First-principles data

Calculations on In2Ga2AsP3 (space group C2) with r²SCAN yield a calculated density of 4.75 g/cc, an energy relative to the most stable decomposition products of 25 meV per atom and a cohesive energy of 3.37 eV/atom.
With HSE06 with spin-orbit coupling where it matters, at 300 K, we obtain for Ca7ZrN6 (space group Ibam) a hole density-of-states effective mass (HSE06) of 2.64 m_e.